Simulation summary

Ag₂Bi₂SO₃ in Imm2 was studied in PBE+D3(BJ), where its electron band mass equals 0.30 m0.
Cd₂AsCl in R3m (under biaxial strain of +0.8% in the (0001) plane) was studied in WC, where its E_strain equals 1.154 meV atom⁻¹ and its half-trace of the in-plane stress tensor (compression negative) equals 0.797 GPa.